AuSbPI (P3m1); SCAN; electronic density of states near the Fermi level (within about 0.2 eV): 0.485 states/eV per atom
YHfRu2 (P4/mmm); AM05; electronic density of states near the Fermi level (within about 0.2 eV): 0.393 states/eV per atom; Fermi-surface average of v_F: 7.055 10⁵ m/s
MgCuO2 (P-6m2); PBEsol; electronic density of states near the Fermi level (within about 0.2 eV): 0.460 states/eV per atom; Fermi-surface average of v_F: 2.905 10⁵ m/s
TaGa (P4/mmm); PBEsol; electronic density of states near the Fermi level (within about 0.2 eV): 0.422 states/eV per atom; Fermi-surface average of v_F: 6.343 10⁵ m/s